Within r2SCAN+rVV10, BiInS2 (space group R-3m, rhombohedral) is found to have a daylight through a 10 nm film of 43 %, a width of hyperbolic range of 1.27 eV and a mean interband ε2 from 800 to 2500 nm of 0.10.
Within r2SCAN+rVV10 shifted to the HSE06 gap, TlOCl (space group Pmmn) is found to have a refractive index at long wavelengths of 2.14, an electronic permittivity of 4.59, a refractive index at 589 nm of 2.31, a birefringence at long wavelengths of 0.064, a birefringence at 589 nm of 0.067 and an onset of direct absorption at 1 per μm of 2.51 eV.
Within r2SCAN meta-GGA, LiSm2IrO6 (space group P21/c) is found to have a bulk over shear modulus of 2.18, a longitudinal sound speed of 5.02 km/s, a transverse sound speed of 2.68 km/s, a mean sound speed of 2.99 km/s, a Debye temperature of 392 K and a minimum lattice thermal conductivity of 1.1 W/(m K).
Within r2SCAN meta-GGA, PbCH5SBr3 (space group Pm, monoclinic) is found to have a mean Bader charge (Pb) of 1.21 e, a mean Bader charge (C) of -0.16 e, a mean Bader charge (H) of 0.12 e, a mean Bader charge (S) of 0.31 e and a mean Bader charge (Br) of -0.65 e.
Within r2SCAN meta-GGA, BiO3Sc (space group P21/c, monoclinic) is found to have a mean Bader basin volume (Bi) of 19.7 Å³, a mean Bader basin volume (Sc) of 8.5 Å³ and a mean Bader basin volume (O) of 13.9 Å³.
CI14Zr6 (space group Cmce, orthorhombic) was studied in r2SCAN+rVV10, where its electron mass (along a) equals 0.74 m_e, its electron mass (along b) equals 0.92 m_e and its electron mass (along c) equals 1.8 m_e.
CeCl9Cu2K3 (space group C2/m, monoclinic) was studied in r2SCAN+rVV10, where its calculated band gap equals 0.00 eV.
Co2DyGe2 (space group I4/mmm, tetragonal) was studied in r2SCAN meta-GGA, where its plasma frequency equals 3.52 eV, its rms Fermi velocity equals 3.91 ×10⁵ m/s, its resistivity times mean free path equals 16.3 ×10⁻¹⁶ Ω m², its lowest plasma frequency equals 3.15 eV, its highest plasma frequency equals 4.16 eV and its resistivity times mean free path along best axis equals 12.5 ×10⁻¹⁶ Ω m².
CsPo2U (space group P63/mmc, hexagonal) was studied in r2SCAN+rVV10, where its calculated band gap equals 0.34 eV.
CsTl2Bi2Cl9 (space group P-3m1) was studied in r2SCAN+rVV10, where its electron effective mass equals 0.77 electron masses.
Br6CuRhTl2 (space group Fm-3m, cubic) was studied in r2SCAN+rVV10, where its highest NQR line (Br) equals 162 MHz.
Ir3Mg2Sn2 (space group R-3m, rhombohedral) was studied in r2SCAN meta-GGA, where its formation energy equals -0.36 eV per atom.
Within r2SCAN meta-GGA, MoCo4Ni15 (space group P4/mmm) is found to have a nearest neighbours (Co–Ni) of 2.45 Å, a nearest neighbours (Ni–Ni) of 2.46 Å and a nearest neighbours (Mo–Ni) of 2.49 Å.
Within r2SCAN meta-GGA, Ba2GaSn3 (space group Cm, monoclinic) is found to have a mean interband ε2 from 800 to 2500 nm of 10.
Fe16Ni5O32Zn3 (space group P1, triclinic) was studied in r2SCAN+U, where its nearest neighbours (Fe–O) equals 1.86 Å, its nearest neighbours (Zn–O) equals 1.93 Å and its nearest neighbours (Ni–O) equals 2.01 Å.
Within r2SCAN meta-GGA, AlCuGeS4 (space group I-4, tetragonal) is found to have a calculated least direct gap of 2.11 eV.
Ca(AsF6)F (space group P-1) was studied in r2SCAN meta-GGA, where its field gradient Vzz (Ca) equals 2.88 ×10²¹ V/m², its field gradient's asymmetry (Ca) equals 0.29, its quadrupole coupling size (Ca) equals 2.84 MHz, its highest NQR line (Ca) equals 0.603 MHz, its field gradient Vzz (As) equals -5.76 ×10²¹ V/m² and its field gradient's asymmetry (As) equals 0.17.
La5RuSi2 (space group Pbam, orthorhombic) was studied in r2SCAN meta-GGA, where its wavelength (dip in reflectance) equals 480 nm and its reflectance (dip in reflectance) equals 49 %.
Within r2SCAN+U, AuCrO4 (space group P21/m, monoclinic) is found to have an elastic constant (C44) of 15.7 GPa, an elastic constant (C55) of 12.8 GPa, an elastic constant (C66) of 30.8 GPa, an elastic constant (C15) of 1.4 GPa, an elastic constant (C25) of 8.4 GPa and an elastic constant (C35) of 11.0 GPa.
Within r2SCAN meta-GGA, PbPdO2 (space group Imma) is found to have an elastic constant (C44) of 33.3 GPa, an elastic constant (C55) of 47.9 GPa and an elastic constant (C66) of 3.3 GPa.
Within r2SCAN meta-GGA, BaIn3Mg (space group I4mm, tetragonal) is found to have a mean Bader charge (Ba) of 1.21 e, a mean Bader charge (Mg) of 1.30 e and a mean Bader charge (In) of -0.84 e.
Within HSE06 hybrid DFT, pyrochlore O7Ti2Y2 is found to have a calculated least direct gap of 4.51 eV and a calculated band gap with spin-orbit coupling of 4.50 eV.
Within r2SCAN meta-GGA, Ca11Sr (space group P4/mmm, tetragonal) is found to have a mean Bader charge (Sr) of 0.88 e and a mean Bader charge (Ca) of -0.08 e.
Within r2SCAN meta-GGA, B4Sc (space group P4/mbm, tetragonal) is found to have a unscreened plasma energy of free electrons of 3.32 eV, a least unscreened plasma energy over polarisations of 2.77 eV, a lowest plasmon of 10.13 eV, a sunlight absorbed by an opaque piece of 51 %, a daylight through a 10 nm film of 37 % and a width of hyperbolic range of 0.00 eV.
Within r2SCAN meta-GGA, BaFP (space group Cmcm, orthorhombic) is found to have a field gradient Vzz (Ba) of 1.79 ×10²¹ V/m², a field gradient's asymmetry (Ba) of 0.60, a quadrupole coupling size (Ba) of 10.2 MHz, a highest NQR line (Ba) of 5.40 MHz, a field gradient Vzz (P) of 10.5 ×10²¹ V/m² and a field gradient's asymmetry (P) of 0.21.
Within r2SCAN meta-GGA, Li2OS2Si (space group Cmc21, orthorhombic) is found to have a formation energy of -1.73 eV per atom.
Within r2SCAN meta-GGA, Al6AuRu5 (space group Immm, orthorhombic) is found to have a unscreened plasma energy of free electrons of 4.63 eV, a least unscreened plasma energy over polarisations of 3.70 eV, a lowest plasmon of 23.15 eV, a sunlight absorbed by an opaque piece of 45 %, a daylight through a 10 nm film of 38 % and a width of hyperbolic range of 0.00 eV.
Within r2SCAN meta-GGA, Au2P2Sb (space group C2/m, monoclinic) is found to have a colour CIELAB (L*) of 76, a colour CIELAB (a*) of 3, a colour CIELAB (b*) of 2 and a colour CIELAB (C*) of 3.
Within r2SCAN meta-GGA, C2Nd2Re (space group Pnma, orthorhombic) is found to have a reflectance (450 nm) of 36 %, a reflectance (550 nm) of 45 %, a reflectance (633 nm) of 45 % and a reflectance (650 nm) of 45 %.
Ba2PdAuSb2 (space group P-6m2) was studied in r2SCAN+rVV10, where its mean Bader charge (Ba) equals 1.34 e, its mean Bader charge (Pd) equals -0.72 e, its mean Bader charge (Au) equals -0.82 e and its mean Bader charge (Sb) equals -0.57 e.
Within r2SCAN meta-GGA, C4Nb3Zr (space group R-3m, rhombohedral) is found to have a reflectance (450 nm) of 33 %, a reflectance (550 nm) of 34 %, a reflectance (633 nm) of 43 % and a reflectance (650 nm) of 45 %.
Within r2SCAN meta-GGA, Na2Cd(SO4)2·4H2O (space group P21/c, monoclinic) is found to have a formation energy of -1.43 eV per atom.